Calculated properties

r2SCAN gives C54-TiSi₂ (for T = 600 K) (remark: metallic, and in good metals electrons carry most of the heat; by r2SCAN, their part is 66 W/(m K) at 300 K; the lattice part leaves out scattering by electrons, so may be too high) a lattice thermal conductivity of 14 W/(m K), an isotopically pure lattice thermal conductivity of 14 W/(m K), a lattice thermal conductivity in 100 nm grains of 10 W/(m K), a lattice thermal diffusivity of 4.8 mm²/s, an isochoric heat capacity of 2.85 MJ/(m³ K) and a heat capacity weighted anharmonic linewidth percent of frequency of 0.84.
r²SCAN+U predicts that MnV₃O₈ (Cm) (for T = 600 K) has a lattice thermal conductivity (a) of 2.5 W/(m K), a lattice thermal conductivity (b) of 3.2 W/(m K) and a lattice thermal conductivity (c) of 2.0 W/(m K).
r²SCAN+rVV10 predicts that I-Cu₂WS₄ (for T = 600 K) has a lattice thermal conductivity of 3.2 W/(m K), an isotopically pure lattice thermal conductivity of 3.2 W/(m K), a lattice thermal conductivity in 100 nm grains of 2.4 W/(m K), a lattice thermal diffusivity of 1.7 mm²/s, an isochoric heat capacity of 1.91 MJ/(m³ K) and a heat capacity weighted anharmonic linewidth percent of frequency of 4.0.
r2SCAN gives Ba₂Sr₂Y₂Cu₆O₁₃ (Fmm2) (for T = 300 K) a lattice thermal conductivity (a) of 2.6 W/(m K), a lattice thermal conductivity (b) of 2.6 W/(m K) and a lattice thermal conductivity (c) of 1.1 W/(m K).
r²SCAN+U gives MnZrF₆ (R-3) (for T = 300 K) a lattice thermal conductivity of 1.5 W/(m K), an isotopically pure lattice thermal conductivity of 1.5 W/(m K), a lattice thermal conductivity in 100 nm grains of 1.5 W/(m K), a lattice thermal diffusivity of 0.71 mm²/s, an isochoric heat capacity of 2.16 MJ/(m³ K) and a heat capacity weighted anharmonic linewidth percent of frequency of 7.5.
r²SCAN+U predicts that MgMnInO₄ (P4₁22) (for T = 300 K) has a lattice thermal conductivity of 12 W/(m K), an isotopically pure lattice thermal conductivity of 12 W/(m K), a lattice thermal conductivity in 100 nm grains of 5.2 W/(m K), a lattice thermal diffusivity of 4.4 mm²/s, an isochoric heat capacity of 2.70 MJ/(m³ K) and a heat capacity weighted anharmonic linewidth percent of frequency of 1.6.
r2SCAN predicts that AgMg₂GaS₄ (I-42m) (for T = 600 K) has a lattice thermal conductivity of 1.6 W/(m K), an isotopically pure lattice thermal conductivity of 1.6 W/(m K), a lattice thermal conductivity in 100 nm grains of 1.2 W/(m K), a lattice thermal diffusivity of 0.87 mm²/s, an isochoric heat capacity of 1.82 MJ/(m³ K) and a heat capacity weighted anharmonic linewidth percent of frequency of 4.8.
r2SCAN gives ZnSiAsP (I2₁2₁2₁) (for T = 600 K) a lattice thermal conductivity of 8.9 W/(m K), an isotopically pure lattice thermal conductivity of 9.1 W/(m K), a lattice thermal conductivity in 100 nm grains of 4.0 W/(m K), a lattice thermal diffusivity of 4.5 mm²/s, an isochoric heat capacity of 1.98 MJ/(m³ K) and a heat capacity weighted anharmonic linewidth percent of frequency of 1.6.
r2SCAN gives SrTaAsO₆ (P312) (for T = 300 K) a lattice thermal conductivity of 5.2 W/(m K), an isotopically pure lattice thermal conductivity of 5.2 W/(m K), a lattice thermal conductivity in 100 nm grains of 3.7 W/(m K), a lattice thermal diffusivity of 2.3 mm²/s, an isochoric heat capacity of 2.26 MJ/(m³ K) and a heat capacity weighted anharmonic linewidth percent of frequency of 1.9.
r2SCAN predicts that LaAuO₃ (Pbcm) (for T = 300 K) has a lattice thermal conductivity (a) of 6.5 W/(m K), a lattice thermal conductivity (b) of 6.8 W/(m K) and a lattice thermal conductivity (c) of 12 W/(m K).
r²SCAN+rVV10 predicts that K₆MnTe₄ (P6₃mc) (for T = 300 K) has a lattice thermal conductivity (a) of 0.67 W/(m K), a lattice thermal conductivity (b) of 0.67 W/(m K) and a lattice thermal conductivity (c) of 0.68 W/(m K).
r²SCAN+U gives AgMnPdO4 (Imma) (at 600 K) a lattice thermal conductivity (a) of 2.5 W/(m K), a lattice thermal conductivity (b) of 3.2 W/(m K) and a lattice thermal conductivity (c) of 1.8 W/(m K).
r²SCAN+rVV10 gives MgGeO₃ (P2₁/m) (for T = 600 K) a lattice thermal conductivity of 9.1 W/(m K), an isotopically pure lattice thermal conductivity of 9.2 W/(m K), a lattice thermal conductivity in 100 nm grains of 7.4 W/(m K), a lattice thermal diffusivity of 2.9 mm²/s, an isochoric heat capacity of 3.15 MJ/(m³ K) and a heat capacity weighted anharmonic linewidth percent of frequency of 2.8.
r2SCAN gives C40 TaSi₂ (P6₂22) (for T = 600 K) (remark: metallic, and in good metals electrons carry most of the heat; by r2SCAN, their part is 25 W/(m K) at 300 K; the lattice part leaves out scattering by electrons, so may be too high) a lattice thermal conductivity of 8.8 W/(m K), an isotopically pure lattice thermal conductivity of 8.8 W/(m K), a lattice thermal conductivity in 100 nm grains of 5.2 W/(m K), a lattice thermal diffusivity of 3.2 mm²/s, an isochoric heat capacity of 2.77 MJ/(m³ K) and a heat capacity weighted anharmonic linewidth percent of frequency of 1.2.
r²SCAN+rVV10 gives Cd₃Se₂S (Cc) (for T = 300 K) a lattice thermal conductivity of 5.1 W/(m K), an isotopically pure lattice thermal conductivity of 5.2 W/(m K), a lattice thermal conductivity in 100 nm grains of 2.3 W/(m K), a lattice thermal diffusivity of 3.5 mm²/s, an isochoric heat capacity of 1.45 MJ/(m³ K) and a heat capacity weighted anharmonic linewidth percent of frequency of 2.3.
r²SCAN+rVV10 gives Ba₂LuInSe₅ (Cmc2₁) (for T = 300 K) a lattice thermal conductivity of 1.7 W/(m K), an isotopically pure lattice thermal conductivity of 1.8 W/(m K), a lattice thermal conductivity in 100 nm grains of 1.3 W/(m K), a lattice thermal diffusivity of 1.3 mm²/s, an isochoric heat capacity of 1.37 MJ/(m³ K) and a heat capacity weighted anharmonic linewidth percent of frequency of 1.4.